Within PBEsol+D3, LaHgGa2Al4 (P4/mmm, no. 123) is found to have a density of states N(E) averaged over approximately EF ± 0.2 eV of 0.336 states/eV per atom. NaNbS2 (P-6m2, no. 187) (under biaxial strain of -3% in the (0001) plane) was studied in PBEsol, where its effective mass of electrons equals 0.45 m₀. tin monotelluride (SnTe) (Pnma, no. 62) (shear strain of +1.8% between the [010] and [001] directions) was studied in HSE06, where its computed minimum direct band gap equals 0.988 eV. Experimentally, unstrained SnTe (NaCl type, Fm-3m) has a band gap of 0.3 eV. Within rMS-RPBEl, NaAu3GeTe4 (P-43m, no. 215) is found to have a V/N of 31.4 Å^3/atom.